Calculated properties

Compound  Space group  Functional  Calculated band gap [eV]
BaNi2Si  Pmmn  PBEsol  0.0